r²SCAN predicts that tetragonal Nb<sub>5</sub>Te<sub>4</sub> (I4/m) has a ρ<sub>calc</sub> of 8.11 g/cm^3, a signed distance to the hull of all other phases (positive above) of 17 meV per atom, a cohesive energy per atom of 5.03 eV/atom and an electronic density of states at the Fermi level N(E<sub>F</sub>) of 0.57 per eV per atom.

vdW-DF3-opt2 predicts that CuPO4 (C2/c) has a ρ<sub>calc</sub> of 3.55 g/cm^3 and a signed distance to the hull of all other phases (positive above) of 34 meV per atom.

r²SCAN gives arsenopyrite-type OsAsS a ρ<sub>calc</sub> of 10.03 g/cm^3, a signed distance to the hull of all other phases (positive above) of -50 meV per atom and a cohesive energy per atom of 5.09 eV/atom. In the lab, it shows a density of 10.07 g/cm³ (arsenopyrite type, 298 K, X-ray density).

r2SCAN+rVV10 gives orthorhombic FrAlHBr<sub>3</sub> (Pnma) a ρ<sub>calc</sub> of 3.97 g/cm^3 and a signed distance to the hull of all other phases (positive above) of 20 meV per atom.